DFT results

[r2SCAN] orthorhombic Sc3SeS2 in Immm, (010) facet: work function Φ = 2.85 eV
[r2SCAN] Hf4CO in P2/m: net magnetic moment μ = 0.00 μB per atom